Calculated properties

compound & symmetry & system & method & remark & result & measured \\
\hline
TiPd & #129 & - & AM05 & doubtful: it includes the strain energy of another functional's geometry & enthalpy of formation -0.5 eV per atom & - \\
MnRuCoGa & R3m & - & SevenNet-l3i5 (machine-learned potential) & - & elastic Debye temperature θ$_D$ 377.4 K & - \\
Ti$_2$WMoC$_4$ & #12 & - & r2SCAN meta-GGA & - & enthalpy of formation -0.6 eV per atom & - \\
Cd$_4$MgSe$_5$ & #82 & - & MACE-MPA-0 (machine-learned potential) & - & cell volume per atom 30 A^3/atom & - \\
Mo$_3$Pt$_2$NiSi$_3$ & #156 & - & PET-OMat-S (machine-learned potential) & without LO-TO splitting & top zone-centre optical mode 331 1/cm & - \\
ZnGaAsS & #160 & +0.8% biaxial strain in the (0001) plane & DFT (PBEsol) & - & strain energy per atom 0.952 meV per atom; avg. in-plane stress (+ = tension) 1.241 GPa & - \\
Pb$_2$TiO$_4$ & #139 & at 12 GPa & TPSS & - & cell volume per atom 13 A^3/atom & - \\
Cd3Mg2S3Te2 & I-4m2 & - & DFT (PBEsol) & doubtful & static dielectric constant κ 10 & - \\
Na2PdS2 & Cmc21 & - & PBE0 & - & computed band gap 2.8 eV & - \\
Ti$_5$Zr & #38 & - & vdW-DF-C09 & - & DOS within ~0.2 eV of E$_F$ 1.215 states/eV per atom & - \\
O & #92 & - & rVV10 & - & mass density 1.507 g/cc & O2 (solid): density 1.366 g/cm³ (50 K) \\
ZnMg$_4$SeTe$_4$ & #44 & - & DFT (PBEsol) & - & enthalpy of formation -0.8 eV per atom & - \\
Sb$_2$S$_2$Te & #139 & - & DFT-LDA & - & DOS within ~0.2 eV of E$_F$ 0.331 states/eV per atom & - \\
NaInSe2 & R-3m & on the lattice of NaInS2 & DFT-LDA & - & computed band gap 0.8 eV & - \\
BaAsO3 & Fm-3m & - & SCAN+rVV10 & doubtful: it includes the strain energy of another functional's geometry & enthalpy of formation -2.2 eV per atom & - \\
PtNi15 & P-6m2 & - & SevenNet-l3i5 (machine-learned potential) & - & elastic constant C$_{44}$ 60.45 GPa; Hill-averaged Poisson ratio 0.347; polycrystalline P-wave velocity 5.626 km/s; transverse acoustic velocity v$_T$ in polycrystalline form 2.721 km/s; elastic Debye temperature θ$_D$ 407.3 K & - \\
MgIn$_2$SiO$_6$ & #148 & - & MACE-MPA-0 (machine-learned potential) & - & enthalpy of formation -2.2 eV per atom & - \\
Hf$_2$ZrTi$_3$Ge$_2$Si & #38 & - & MACE-MPA-0 (machine-learned potential) & - & lowest optical-branch frequency at the BZ center (negative for an imaginary mode) 94.92 1/cm & - \\
SiSn & #164 & - & PET-OMAD-S (machine-learned potential) & without LO-TO splitting & top zone-centre optical mode 436 1/cm & - \\
K$_3$MnCl$_5$ & #140 & spins alternating (101) planes & MGGAC & - & computed band gap 4.6 eV & - \\
In2SnF4 & I4/mmm & - & evGW0@r2SCAN & - & computed band gap 2.0 eV & - \\
In3AlN3As & Pm & - & r2SCAN meta-GGA & - & unit-cell parameter a 5.874 angstrom; b lattice parameter 3.669 angstrom; c 6.279 angstrom; mass density 5.995 g/cc; average nearest-neighbor distance 2.095 angstrom; angle β between the conventional lattice vectors a and c 91.69 deg & - \\
In$_2$GaBAs$_4$ & #121 & - & MACE-MPA-0 (machine-learned potential) & - & bulk modulus 63 GPa & - \\
Eu2Au4AgSn3 & P-4m2 & - & DFT (PBEsol) & doubtful & DOS within ~0.2 eV of E$_F$ 1.141 states/eV per atom & - \\
UPSe & #129 & +0.8% uniaxial strain along [001] & MACE-MPA-0 (machine-learned potential) & - & strain energy per atom 0.330 meV per atom; σ (uniaxial, tension positive) 0.641 GPa & - \\
CsLuTe$_2$ & #194 & - & r2SCAN+SOC & - & directionally averaged hole effective mass (harmonic mean) 0.364 m₀ & - \\
C4H12F4O2Te2Pb2 & P-1 & at 4.5 GPa & SG4 & - & computed minimum direct energy gap 2.973 eV & - \\
Sn3SeTe2 & P3m1 & P3m1 order with 33% unlike pairs & DFT (PBEsol) & - & mass density 6.543 g/cc; average nearest-neighbor distance 3.055 angstrom & - \\
Cs$_2$Cu$_2$Cd$_2$Se$_3$S & #8 & +2.25% uniaxial strain along [100] & vdW-DF-C09 & - & computed band gap 1.7 eV & - \\
Cr$_2$W$_5$ & #12 & -2.4% biaxial strain in the (010) plane & DFT (PBEsol) & - & cell volume per atom 14 A^3/atom & - \\
C$_6$H$_7$NO$_3$ & #11 & - & r2SCAN+D3(BJ) & - & unit-cell parameter a 5.789 angstrom; c 8.729 angstrom; mass density 1.523 g/cc; average nearest-neighbor distance 1.172 angstrom; angle β between the conventional lattice vectors a and c 92.32 deg; smallest first-neighbour distance of oxygen 1.215 angstrom & - \\
InC$_4$S$_2$F$_2$ & #2 & - & rev-vdW-DF2 & - & cell volume per atom 15 A^3/atom & - \\